{"compound": "γ-WO3 (001)", "system": "on: cation", "method": "r²SCAN+U", "adsorption energy of H2O at a cation site [eV]": -0.99, "adsorption energy of NH3 at a cation site [eV]": -1.29, "relative energy of adsorption ΔE_ad(H2O) − ΔE_ad(NH3) at a surface metal or metalloid ion [eV]": 0.30}